{"compound": "orthorhombic BaP10", "space_group": "Cmc2_1", "method": "HSE06 hybrid DFT", "calculated largest eigenvalue gap in the neighborhood of the Fermi level [eV]": 1.965, "calculated E_LUMO − E_HOMO [eV]": 1.965}